Computed values

Li3VO4 in Pmn21
functional: G0W0 from r²SCAN, before the exciton
calculated QP gap Eg (G₀W₀, no e–h interaction): 7.00 eV

C16H8N4Se in P2_1
functional: G0W0 from r²SCAN, before the exciton
calculated QP gap Eg (G₀W₀, no e–h interaction): 1.13 eV

SrB2O3F2 in P321
functional: G0W0 from r²SCAN, before the exciton
calculated QP gap Eg (G₀W₀, no e–h interaction): 10.65 eV

KBe5Al4B11O28 in P2
functional: G0W0 from r²SCAN, before the exciton
calculated QP gap Eg (G₀W₀, no e–h interaction): 10.25 eV

HfZrO4 in P-4m2
functional: G0W0 from r²SCAN, before the exciton
calculated QP gap Eg (G₀W₀, no e–h interaction): 6.40 eV

BaSbF5 in Pbcm
functional: G0W0 from r²SCAN, before the exciton
calculated QP gap Eg (G₀W₀, no e–h interaction): 7.97 eV

KBC2O6 in C2
functional: G0W0 from r²SCAN, before the exciton
calculated QP gap Eg (G₀W₀, no e–h interaction): 9.53 eV

RbBaNbO4 in Pnma
functional: G0W0 from r²SCAN, before the exciton
calculated QP gap Eg (G₀W₀, no e–h interaction): 6.62 eV